DFT results

crystal & space group & system & theory & result \\
\hline
HfTiCu & P4/nmm & -1.5% equibiaxial strain in (110) & PET-MAD-S 1.6 (machine-learned potential) & energy relative to the unstrained cell 4.463 meV/atom; mean in-plane stress, positive in tension -2.872 GPa \\
Mn$_3$Al$_2$Si & Cmmm & lattice fixed to that of Mn$_3$Al$_2$Ge & r²SCAN & net magnetic moment 1.30 μB per atom \\
BaCdAsF & P4/nmm & +0.75% uniaxial strain along [001] & HSE06 & computed band gap 1.72 eV \\
Sn$_3$SeTe$_2$ & P-3m1 & - & M08-SO & computed smallest direct gap 1.860 eV \\
SrPb$_2$Te$_3$ & P-3m1 & - & LDA & elastic Debye temperature 190.8 K \\
ZrPd$_2$Cu & I4/mmm & -3% equibiaxial strain in (110) & r²SCAN & lattice constant a 3.979 Å; lattice constant c 7.599 Å; density 10.16 g/cm³; mean distance to the nearest neighbour 2.731 Å; shortest distance from Zr to its first shell of neighbours 2.731 Å; longest distance from Zr to its first shell of neighbours 2.893 Å \\
LuTi$_3$C$_3$ & Cc & - & r²SCAN & volume 12.7 Å³ per atom \\
Y$_2$Co$_6$Al$_3$B & P-6m2 & uniaxial strain ε = -1% along [0001] & HSE06 & computed band gap 0.00 eV \\
Ti$_2$Cu$_3$ & I4/mmm & shear strain of +0.75% between the [001] and [100] directions & r²SCAN & computed band gap 0.00 eV \\
ScTaS4 & P2/m & - & r2SCAN+D3(BJ)+SOC & computed band gap 0.29 eV \\
HfGa$_2$F$_8$ & C2/m & - & HSE06 & computed smallest direct gap 5.499 eV; hole mass (harmonic mean over directions) 1.598 m_e \\
BiSbSe$_3$ & C2/m & - & GGA-PBEsol & density of states within about 0.2 eV of the Fermi level 0.096 states/eV per atom \\
Bi$_8$Te$_3$ & R-3m & - & r²SCAN & lattice constant a 4.500 Å; lattice constant c 68.07 Å; density 8.575 g/cm³; mean distance to the nearest neighbour 3.093 Å; shortest distance from Bi to its first shell of neighbours 3.060 Å; longest distance from Bi to its first shell of neighbours 3.280 Å \\
HfTa$_4$Fe & C2/m & - & HSE06 & net magnetic moment 0.18 μB per atom \\
NiZnAs & F-43m & - & PET-OMat-S (machine-learned potential) & shear modulus (Hill average) 32.62 GPa; Young's modulus (Hill average) 89.06 GPa; elastic constant C11 142.9 GPa; elastic constant C12 93.74 GPa; elastic constant C44 39.44 GPa; Poisson's ratio (Hill average) 0.365 \\
Zn$_3$Se$_2$Te & I-4m2 & uniaxial strain ε = +3% along [100] & LAK & onset of strong absorption (10 per μm) 3.050 eV; reflectance at 589 nm 22.80 %; refractive index at 589 nm 2.816; extinction coefficient at 589 nm 0.168; refractive index at 193 nm 1.794; extinction coefficient at 193 nm 2.028 \\